{"formula": "As1 Ta1 Te1", "sg": "Immm", "xc": "r2SCAN", "average DOS within approximately ±0.2 eV of the Fermi level [states/eV per atom]": 0.457}
{"formula": "Hf2CS MAX phase", "case": "(0001) in-plane biaxial strain of -3%", "xc": "LDA", "average DOS within approximately ±0.2 eV of the Fermi level [states/eV per atom]": 0.156, "elastic strain energy [meV atom⁻¹]": 31.52, "average in-plane normal stress (+ tensile, − compressive) [GPa]": -12.24}
{"formula": "Ge1 La3 N2", "sg": "I4/mmm", "xc": "M06-SX", "average DOS within approximately ±0.2 eV of the Fermi level [states/eV per atom]": 0.319}
{"formula": "Mo1 Pd8", "sg": "I4/mmm", "case": "(001) in-plane biaxial strain of -0.75%", "xc": "PBEsol", "remark": "doubtful: the average over energy may be far from the value at the Fermi level itself, and can even change the other way", "average DOS within approximately ±0.2 eV of the Fermi level [states/eV per atom]": 0.881}
{"formula": "Ba1 Ir1 Mg1 Sr1", "sg": "R3m", "case": "(0001) in-plane biaxial strain of -2.4%", "xc": "r2SCAN", "average DOS within approximately ±0.2 eV of the Fermi level [states/eV per atom]": 0.762, "elastic strain energy [meV atom⁻¹]": 11.35, "average in-plane normal stress (+ tensile, − compressive) [GPa]": -2.033}
{"formula": "Co1 Ge2 Pb3 Sc3", "sg": "P-62m", "xc": "PBEsol+SOC", "average DOS within approximately ±0.2 eV of the Fermi level [states/eV per atom]": 0.785, "maximum spin magnetic moment on a single atom [μ_B]": 0.614, "maximum on-site orbital magnetic moment (absolute value) [μ_B]": 0.082}
{"formula": "Ag3 Co5", "sg": "P3m1", "case": "FM ordering", "xc": "HLE17", "average DOS within approximately ±0.2 eV of the Fermi level [states/eV per atom]": 0.687, "spin polarization near the Fermi level [%]": -68.88, "maximum spin magnetic moment on a single atom [μ_B]": 1.801}
{"formula": "Mn1 Mo3 V4", "sg": "P4/mmm", "xc": "PBEsol", "average DOS within approximately ±0.2 eV of the Fermi level [states/eV per atom]": 0.596}
{"formula": "Pb1 Ta1 Y1", "sg": "P4/nmm", "xc": "r2SCAN+rVV10", "average DOS within approximately ±0.2 eV of the Fermi level [states/eV per atom]": 0.848}
{"formula": "Ni3N", "sg": "P6322", "case": "+1% uniaxial strain along [1-100]", "xc": "r2SCAN+rVV10", "average DOS within approximately ±0.2 eV of the Fermi level [states/eV per atom]": 0.569}
{"formula": "B3 C1 Fe1 Mn3", "sg": "Pm", "case": "(001) in-plane biaxial strain of +0.8%", "xc": "PBEsol", "average DOS within approximately ±0.2 eV of the Fermi level [states/eV per atom]": 0.510, "spin polarization near the Fermi level [%]": -40.70, "maximum spin magnetic moment on a single atom [μ_B]": 1.644, "elastic strain energy [meV atom⁻¹]": 1.503, "average in-plane normal stress (+ tensile, − compressive) [GPa]": 3.922}
{"formula": "Pt2 S2 Se4 Ti1", "sg": "P3m1", "case": "at 0.5 GPa", "xc": "HSE06+D3(BJ)", "average DOS within approximately ±0.2 eV of the Fermi level [states/eV per atom]": 0.157}
{"formula": "Al3 Co2 Ni3", "sg": "P4/mmm", "xc": "SOGGA", "average DOS within approximately ±0.2 eV of the Fermi level [states/eV per atom]": 1.020}
{"formula": "Co1 Fe1 Ni2", "sg": "I4/mmm", "case": "(001) in-plane biaxial strain of -2.4%", "xc": "PBEsol+SOC", "average DOS within approximately ±0.2 eV of the Fermi level [states/eV per atom]": 0.641, "maximum spin magnetic moment on a single atom [μ_B]": 2.658, "maximum on-site orbital magnetic moment (absolute value) [μ_B]": 0.071}
{"formula": "Ga1 Nb6 Sn1", "sg": "Pm-3", "case": "at the lattice parameters of Nb6AlGa", "xc": "MS2", "average DOS within approximately ±0.2 eV of the Fermi level [states/eV per atom]": 1.414}
{"formula": "Ba1 Ca1 O6 Ru2", "sg": "P3m1", "xc": "PBEsol", "average DOS within approximately ±0.2 eV of the Fermi level [states/eV per atom]": 0.669}